Task: estimate the r2SCAN+rVV10 on rescaled rev-vdW-DF2 geometries result for a subsurface O interstitial in NiSi(010) (Ni/Si termination) (axes b < a < c, weakest-bound O of an adlayer of 10.4 atoms/nm² (6 per cell) moved into its most stable site no more than 2.15 Å below the surface, other O atoms left on the surface) (remark: the same calculation in rev-vdW-DF2 missed its lab check on pure metals; a whole plane shifted sideways, so it may depend on the slab's size; metastable, as a structure with another adatom moved lies lower).
Answer: energy relative to adsorbed O 1.39 eV